Calculated properties

Pu<sub>2</sub>Pt<sub>2</sub>Sn in P4/mbm | r2SCAN | formation energy per atom: -0.98 eV atom⁻¹
La<sub>8</sub>SiP<sub>3</sub>Cl<sub>4</sub> in R-3m | r2SCAN+rVV10 | formation energy per atom: -1.88 eV atom⁻¹
Ba4GeSi in R-3m | r2SCAN | formation energy per atom: -0.51 eV atom⁻¹
LiHgNpO<sub>5</sub> in C2/c | r2SCAN | formation energy per atom: -2.03 eV atom⁻¹
Mg<sub>4</sub>AgAu<sub>5</sub> in P4/mmm | r2SCAN | formation energy per atom: -0.51 eV atom⁻¹
Rb2UO2I4 in C2/m | r2SCAN+rVV10 | formation energy per atom: -1.95 eV atom⁻¹
K<sub>4</sub>H<sub>2</sub>S in I4<sub>1</sub>/amd | r2SCAN+rVV10 | formation energy per atom: -0.68 eV atom⁻¹
Rb<sub>2</sub>NaGaI<sub>4</sub> in P2/m | r2SCAN+rVV10 | formation energy per atom: -1.27 eV atom⁻¹
La<sub>4</sub>Ru<sub>2</sub>Pt in Cc | r2SCAN | formation energy per atom: -0.53 eV atom⁻¹
LaBiO<sub>2</sub>Br<sub>2</sub> in P4mm | r2SCAN+rVV10 | formation energy per atom: -2.29 eV atom⁻¹
BaNi<sub>6</sub>As<sub>2</sub> in P4/mmm | r2SCAN | formation energy per atom: -0.34 eV atom⁻¹
SrAmVO<sub>4</sub> in I4mm | r2SCAN+U | formation energy per atom: -3.00 eV atom⁻¹